- zirconium titanate [#119], under biaxial strain of -1% in the (001) plane: MACE-MPA-0+D3(BJ) (machine-learned potential) energy difference ΔE with respect to the unstrained lattice 2.085 meV atom⁻¹, average in-plane stress (tensile positive) -2.546 GPa
- PtNi2 [#139], uniaxial strain ε = -1.6% along [110]: MEAM (force field) energy difference ΔE with respect to the unstrained lattice 0.790 meV atom⁻¹, stress along the uniaxial loading direction (positive for tension) -1.269 GPa
- GeSi2O6 [#21], under biaxial strain of +2% in the (010) plane: GGA-PBE energy difference ΔE with respect to the unstrained lattice 5.694 meV atom⁻¹, average in-plane stress (tensile positive) 3.078 GPa
- Sn2GeTe3 [P-3m1], +1.8% shear strain between [1-100] and [11-20]: CHGNet 0.3.0 (machine-learned potential) energy difference ΔE with respect to the unstrained lattice 0.093 meV atom⁻¹, stress in shear 0.056 GPa
- TiSiC2 [#160], under biaxial strain of +2% in the (0001) plane: PET-MAD-S 1.6+D3(BJ) (machine-learned potential) energy difference ΔE with respect to the unstrained lattice 11.39 meV atom⁻¹, average in-plane stress (tensile positive) 7.626 GPa
- Nb2O5 [Pmm2], +1% biaxial strain in the (010) plane: SevenNet-0 (machine-learned potential) energy difference ΔE with respect to the unstrained lattice 3.611 meV atom⁻¹, average in-plane stress (tensile positive) 4.409 GPa
- PdCo [#166], under biaxial strain of -1.5% in the (0001) plane: MEAM (force field) (remark: not the ground state) energy difference ΔE with respect to the unstrained lattice 6.205 meV atom⁻¹, average in-plane stress (tensile positive) -5.249 GPa
- Al3GaO6 [#146], under biaxial strain of +1% in the (0001) plane: PET-OMat-S (machine-learned potential) energy difference ΔE with respect to the unstrained lattice 2.847 meV atom⁻¹, average in-plane stress (tensile positive) 4.934 GPa